Calculated properties

InGaZnO4 in P2/m, Li on Zn's site next to interstitial H, Ga and Zn ordered in rows, charge +1, spin 1/2, about C1 symmetry, nucleus: Li with 1 H at 1.82 Å and 5 O at 1.85 to 2.21 Å, part of the defect, 2.01 Å from the atom with the most spin / HSE06 / smallest-magnitude principal value of the ⁷Li hyperfine tensor 1.80 MHz / intermediate-magnitude principal value of the ⁷Li hyperfine tensor -5.20 MHz / largest-magnitude principal value of the ⁷Li hyperfine tensor -6.04 MHz